When Geᵢ× in Mo₂Ge₃ (C2/m, No. 12) (30 atoms per supercell) is calculated with HSE06, the density of states within about 0.4 eV of the Fermi level is 0.371 states/eV per atom.

When I substituting for Te in MgPtTe (F-43m) (1 in 8) is calculated with r2SCAN, the density of states within about 0.4 eV of the Fermi level is 0.186 states/eV per atom.

We ran LDA on HfSnS₂Te₂ (P-3m1, No. 164) (remark: doubtful) and found that its density of states within about 0.4 eV of the Fermi level is 0.227 states/eV per atom.

We ran HSE06 on V_Sn× (site 3 of 3) in ordered Sn₀.₃₇₅Ge₀.₆₂₅ (Cm, No. 8) (32 atoms per supercell) and found that its density of states within about 0.4 eV of the Fermi level is 0.129 states/eV per atom.

When V_Y× (next to 3 S and 3 Se) in Y₈PtSe₃S₄ (R-3m, No. 166) (64 atoms per supercell) is calculated with LDA, the density of states within about 0.4 eV of the Fermi level is 0.448 states/eV per atom.

We ran PBEsol on V_Bi× in Zr₄Bi₃ (I-43d, No. 220) (28 atoms per supercell) and found that its density of states within about 0.4 eV of the Fermi level is 0.790 states/eV per atom.

We ran HSE12 on ScZr2Al (P4/mmm) and found that its density of states within about 0.4 eV of the Fermi level is 0.804 states/eV per atom, its shear modulus (Hill average) is 46.88 GPa, its Young's modulus (Hill average) is 119.7 GPa, its elastic constant C11 is 140.5 GPa, its elastic constant C12 is 71.27 GPa and its elastic constant C13 is 62.53 GPa.

When Ag_Ru (site 1 of 9) in Ru₉Ir₇ (P3m1, No. 156) (x_Ag = 3.7%) is calculated with r2SCAN+SOC, the density of states within about 0.4 eV of the Fermi level is 0.918 states/eV per atom.

When Pd_Mo in Mo₃Ir (Pm-3n, No. 223) (1 out of 24) is calculated with r2SCAN, the density of states within about 0.4 eV of the Fermi level is 0.887 states/eV per atom.

We ran MS1 on La2Pd3TiGe4 (P-4m2) and found that its density of states within about 0.4 eV of the Fermi level is 0.469 states/eV per atom.

We ran r2SCAN+rVV10 on Zn substituting for Al in Ag7Al (P4/mmm) (1 in 4) (remark: doubtful) and found that its density of states within about 0.4 eV of the Fermi level is 0.284 states/eV per atom.

When Pt_Ag in AgGa₂Al₅ (C2/m, No. 12) (1 out of 4) is calculated with OFR2, the density of states within about 0.4 eV of the Fermi level is 0.347 states/eV per atom.